Pb4MgSeTe4 (I4/mmm) by GFN1-xTB (tight binding) => lowest Γ-point phonon frequency excluding acoustic modes (imaginary reported as negative) -125.1 cm⁻¹
Sc4TiAsTe2 (P2/m) by GGA-PBEsol (remark: not the ground state) => lowest Γ-point phonon frequency excluding acoustic modes (imaginary reported as negative) -113.2 cm⁻¹
ordered Cs2RbSb0.5P0.5 (P-6m2) by r²SCAN => lowest Γ-point phonon frequency excluding acoustic modes (imaginary reported as negative) 30.35 cm⁻¹
ordered Cs1.5Rb0.5KSb (P3m1) by PET-MAD-S 1.6 (machine-learned potential) => lowest Γ-point phonon frequency excluding acoustic modes (imaginary reported as negative) 32.65 cm⁻¹
SrMnAlIn2 (P4/mmm) by PET-OMat-S (machine-learned potential) (remark: not the ground state) => lowest Γ-point phonon frequency excluding acoustic modes (imaginary reported as negative) 60.89 cm⁻¹
C15H7Cl2N4O2 (P21/c) by r²SCAN+D3(BJ) => lowest Γ-point phonon frequency excluding acoustic modes (imaginary reported as negative) 25.34 cm⁻¹
LaInAl2O6 (R32) by GGA-PBEsol => lowest Γ-point phonon frequency excluding acoustic modes (imaginary reported as negative) -107.6 cm⁻¹, average high-frequency dielectric constant 4.791, n_avg (long-wavelength limit, mean over directions) 2.189
YCd4 (Pmma) by PET-OMat-S (machine-learned potential) => lowest Γ-point phonon frequency excluding acoustic modes (imaginary reported as negative) 34.66 cm⁻¹